DFT-HSE06 predicts that Hf5MoIr4 in P4/mmm has a volume of 18 Å³ per atom.
r2SCAN-L gives In2SnSTe2 in P3m1 (remark: doubtful: it relaxed to a cell whose proportions differ from the given one's by over 8%) a volume of 29 Å³ per atom.
DFT-PBEsol predicts that Mn4Ru8SbAs3 in Pm-3m (-1.5% axial strain in the [001] direction) has a density of states within about 0.4 eV of the Fermi level of 0.613 states/eV per atom, a spin polarisation near the Fermi level of 73.80 %, a largest spin moment on one atom of 3.398 μB, an energy relative to the unstrained cell of 2.237 meV/atom and a uniaxial stress, positive in tension of -3.510 GPa.
DFT-PBEsol gives VHg5Ag2 in I4/mmm a transverse speed of sound in a polycrystal of 1.209 km/s and an elastic Debye temperature of 152.3 K.
Experiment gives PbCO3 (cerussite, Pnma) a refractive index of 2.08 (at 589 nm, single value). HSE06+BSE predicts that lead carbonate in Pmmn has a binding energy of the lowest direct exciton of 0.745 eV, an energy of the lowest bright exciton of 4.826 eV and a refractive index at 589 nm with excitons of 2.265.
DFT-HSE06 gives Ag2ZnAlTe4 in Fmm2 a calculated band gap of 0.0 eV.
PET-OMat-S (machine-learned potential) predicts that Mg2CoAs2O8 in P-1 has a volume of 13 Å³ per atom.
r2SCAN+rVV10 predicts that Sc2Mn4SiGeC2 in Amm2 has a volume of 13 Å³ per atom.
SOGGA gives MnNi5Ga4 in P4/mmm (at p = 5 GPa) a density of states within about 0.2 eV of the Fermi level of 0.513 states/eV per atom, a spin polarisation near the Fermi level of -8.24 % and a largest spin moment on one atom of 3.323 μB.
PET-OMAD-S (machine-learned potential) gives SnMgSe2 in Pmc21 a volume of 29 Å³ per atom.
mTASK gives lithium scandate in R-3m an electron effective mass of 1.49 electron masses.
MACE-MPA-0 (machine-learned potential) gives CaRhSe3 in Cmcm (+2% equibiaxial strain in (001)) an energy relative to the unstrained cell of 5.320 meV/atom and a mean in-plane stress, positive in tension of 1.970 GPa.
PBEsol+DMFT gives Ti2SnSe6 in P-31m (at p = 2 GPa) a largest lasting moment of a d shell in the paramagnet of 0.000 μB, a largest instantaneous moment of a d shell of 1.454 μB and a mass enhancement of the quasiparticles of 1.066.
MACE-MPA-0 (machine-learned potential) predicts that TaNiCo4 in F-43m has a shear modulus (Hill average) of 93.68 GPa, a Young's modulus (Hill average) of 250.2 GPa, an elastic constant C11 of 370.1 GPa, an elastic constant C12 of 194.4 GPa, an elastic constant C44 of 97.81 GPa and a Poisson's ratio (Hill average) of 0.335.
DD-RSH-CAM gives Sr2Y2O5 in P4/mmm a calculated band gap of 4.7 eV.
DFT-PBEsol gives TiHfCN in P4/mmm a bulk modulus of 277 GPa.
DFT-r2SCAN predicts that Nb2MoWPt2Al10 in Fmm2 (at p = 7.5 GPa) has a calculated band gap of 0.0 eV.
DFT-r2SCAN gives Cs2RuCl2Br4 in I4/mmm a volume of 34 Å³ per atom.
MS-B86bl gives CaIn2Te4 in I422 a volume of 35 Å³ per atom.
DFT-HSE06 predicts that Mn3CuPtNi7 in Pmmm (remark: doubtful) has a volume of 12 Å³ per atom.
MACE-MPA-0 (machine-learned potential) gives Ta3Nb5N8 in P-6m2 (19% unlike-species pairs, P-6m2 ordering) a lowest optical phonon at the zone centre (negative if imaginary) of 48.53 cm⁻¹.
DFT-r2SCAN predicts that NbAu3Ni in C2/c has a volume of 16 Å³ per atom.
DFT-r2SCAN predicts that Ru2SiGe in P-3m1 has a lattice constant a of 4.188 Å, a lattice constant c of 10.30 Å, a density of 9.646 g/cm³ and a mean distance to the nearest neighbour of 2.514 Å.
DFT-r2SCAN predicts that Rb2CoF4 in I4/mmm (opposite spins on successive (001) layers) (remark: doubtful: the run may have ended in a false, metastable or unconverged electronic or spin state) has a density of states within about 0.4 eV of the Fermi level of 0.401 states/eV per atom.